crystal	symmetry	case	functional	result
CoNi₂Zn(100)	I4/mmm	3.5-Å-thick slab	MACE-MPA-0 (machine-learned potential)	surface energy 1.8 J/m2
Hf4TiCN4	I4/m	O substituting for N, 1 in 16	MACE-MPA-0 (machine-learned potential)	energy of substitution -1.4 eV
In₂AlSb₃(010)	Imm2	13.5-Å-thick slab	PBEsol	ionization energy 4.6 eV
Mg₆RhIn₂	P31m	neutral indium-site vacancy (V_{In}), vs. pure elements, 54 atoms/cell	PBEsol	ΔEf 1.1 eV